Calculated properties

According to r2SCAN+U, monoclinic Li4Fe3Cr3Nb2O16 (space group #8) has a V/N of 10 Å³/atom.

At the r2SCAN+rVV10 level, orthorhombic AgCdGaTe3 (space group #21) shows a V/N of 32 Å³/atom.